Simulation summary

When the bilayer with ZrS<sub>2</sub> below and SnSSe above, AbC AcB stacking, SnSSe layered S-Sn-Se from the bottom (stacking listed bottom to top, anions in uppercase, layers strained to a common in-plane lattice constant) is calculated with rev-vdW-DF2 (remark: not checked against measurements), the electrostatic potential step Δφ across the slab (vacuum above minus below) is 345.6 mV, the ω<sub>shear</sub> (rigid layers) is 18.4 cm⁻¹ and the out-of-plane rigid-layer mode frequency is 35.7 cm⁻¹. We ran HSE06-D3(BJ) on r2SCAN+rVV10 geometries on a bilayer of GaSe-type In2SeTe (Se-In-In-Te from the bottom) in AbbA CaaC stacking (sites lettered from the bottom, anions in capitals) (remark: not checked against measurements) and found that its electrostatic potential step Δφ across the slab (vacuum above minus below) is 508.7 mV.